Computed values

Si dangling bond bonded to two C atoms and one N atom near the interface between nitrided SiO$_2$ and 4H-SiC(11$\bar{2}$0), 0.6 Å into the 4H-SiC from interface 2, total charge 0, reaction: Si-H → bare Si + H on a nearby anion / HISS (remark: one path at one site in one model; the same calculation in HSE06 missed its lab check) / ΔE‡ (forward) 3.53 eV / backward barrier 1.61 eV / reaction energy ΔE$_r$ (E$_{FS}$ − E$_{IS}$) 1.92 eV